First-principles data

C<sub>6</sub>H<sub>4</sub>N<sub>2</sub>O<sub>7</sub>U (space group No. 19) | r2SCAN + spin-orbit coupling | valence spin splitting 5 meV | valence spin splitting coefficient α 0.10 eV Å | conduction spin splitting 0.00 meV
NaAc(SO<sub>4</sub>)<sub>2</sub> (space group No. 2) | r2SCAN + spin-orbit coupling | valence spin splitting 0.00 meV | valence spin splitting coefficient α 0.00 eV Å | conduction spin splitting 0.00 meV | conduction spin splitting coefficient α 0.00 eV Å
ZnTi<sub>2</sub>Sn<sub>2</sub>O<sub>7</sub> (space group No. 15) | r2SCAN + spin-orbit coupling | valence spin splitting 0.00 meV | valence spin splitting coefficient α 0.00 eV Å | conduction spin splitting 0.00 meV | conduction spin splitting coefficient α 0.00 eV Å
C<sub>10</sub>H<sub>9</sub>N<sub>3</sub>O<sub>3</sub> (space group No. 2) | r2SCAN + spin-orbit coupling | valence spin splitting 0.00 meV | valence spin splitting coefficient α 0.00 eV Å | conduction spin splitting 0.00 meV | conduction spin splitting coefficient α 0.00 eV Å
ordered RbNaTe<sub>0.5</sub>Se<sub>0.5</sub> (space group No. 99) | r2SCAN + spin-orbit coupling | valence spin splitting 0.00 meV | conduction spin splitting 0.00 meV
RaPtTeO<sub>6</sub> (space group No. 149) | r2SCAN + spin-orbit coupling | valence spin splitting 200 meV | conduction spin splitting 100 meV
LiPaBr6 (space group C2) | r2SCAN + spin-orbit coupling | valence spin splitting 0.00 meV | conduction spin splitting 1 meV
Na3Ca3GaP4 (space group P63mc) | r2SCAN + spin-orbit coupling | valence spin splitting 0.00 meV | conduction spin splitting 0.00 meV
SbClF<sub>8</sub> (space group No. 2) | r2SCAN + spin-orbit coupling | valence spin splitting 0.00 meV | valence spin splitting coefficient α 0.00 eV Å | conduction spin splitting 0.00 meV | conduction spin splitting coefficient α 0.00 eV Å
KH<sub>2</sub>At (space group No. 11) | r2SCAN + spin-orbit coupling | valence spin splitting 0.00 meV | valence spin splitting coefficient α 0.00 eV Å | conduction spin splitting 0.00 meV | conduction spin splitting coefficient α 0.00 eV Å
C<sub>11</sub>H<sub>11</sub>Cl<sub>2</sub>N<sub>3</sub>O<sub>3</sub> (space group No. 2) | r2SCAN + spin-orbit coupling | valence spin splitting 0.00 meV | valence spin splitting coefficient α 0.00 eV Å | conduction spin splitting 0.00 meV | conduction spin splitting coefficient α 0.00 eV Å
TiGeF<sub>6</sub> (space group No. 225) | r2SCAN + spin-orbit coupling | valence spin splitting 0.00 meV | valence spin splitting coefficient α 0.00 eV Å | conduction spin splitting 0.00 meV | conduction spin splitting coefficient α 0.00 eV Å
PS<sub>3</sub>F (space group No. 7) | r2SCAN + spin-orbit coupling | valence spin splitting 3 meV | conduction spin splitting 1 meV
C<sub>3</sub>H<sub>2</sub>CuN<sub>7</sub> (space group No. 14) | r2SCAN + spin-orbit coupling | valence spin splitting 0.00 meV | valence spin splitting coefficient α 0.00 eV Å | conduction spin splitting 0.00 meV | conduction spin splitting coefficient α 0.00 eV Å
Ga<sub>7</sub>Se<sub>10</sub> (space group No. 155) | r2SCAN + spin-orbit coupling | valence spin splitting 19 meV | conduction spin splitting 0.00 meV | conduction spin splitting coefficient α 0.10 eV Å
Sb<sub>2</sub>SeSI<sub>2</sub> (space group No. 6) | r2SCAN + spin-orbit coupling | valence spin splitting 53 meV | valence spin splitting coefficient α 0.43 eV Å | conduction spin splitting 14 meV
Zr<sub>2</sub>ON<sub>2</sub> (space group No. 12) | r2SCAN + spin-orbit coupling | valence spin splitting 0.00 meV | valence spin splitting coefficient α 0.00 eV Å | conduction spin splitting 0.00 meV | conduction spin splitting coefficient α 0.00 eV Å
BaGeF<sub>6</sub> (space group No. 166) | r2SCAN + spin-orbit coupling | valence spin splitting 0.00 meV | valence spin splitting coefficient α 0.00 eV Å | conduction spin splitting 0.00 meV | conduction spin splitting coefficient α 0.00 eV Å
NaCuThS<sub>3</sub> (space group No. 63) | r2SCAN + spin-orbit coupling | valence spin splitting 0.00 meV | valence spin splitting coefficient α 0.00 eV Å | conduction spin splitting 0.00 meV | conduction spin splitting coefficient α 0.00 eV Å
CsRbSb2O4 (space group C2) | r2SCAN + spin-orbit coupling | valence spin splitting 0.00 meV | conduction spin splitting 11 meV
LuSc(BO<sub>3</sub>)<sub>2</sub> (space group No. 148) | r2SCAN + spin-orbit coupling | valence spin splitting 0.00 meV | valence spin splitting coefficient α 0.00 eV Å | conduction spin splitting 0.00 meV | conduction spin splitting coefficient α 0.00 eV Å
Pd<sub>4</sub>Te<sub>3</sub>Br<sub>4</sub> (space group No. 2) | r2SCAN + spin-orbit coupling | valence spin splitting 0.00 meV | valence spin splitting coefficient α 0.00 eV Å | conduction spin splitting 0.00 meV | conduction spin splitting coefficient α 0.00 eV Å
Na<sub>2</sub>LiGaBr<sub>4</sub> (space group No. 74) | r2SCAN + spin-orbit coupling | valence spin splitting 0.00 meV | valence spin splitting coefficient α 0.00 eV Å | conduction spin splitting 0.00 meV | conduction spin splitting coefficient α 0.00 eV Å
CsCeO(AsO<sub>4</sub>) (space group No. 15) | r2SCAN + spin-orbit coupling | valence spin splitting 0.00 meV | valence spin splitting coefficient α 0.00 eV Å | conduction spin splitting 0.00 meV | conduction spin splitting coefficient α 0.00 eV Å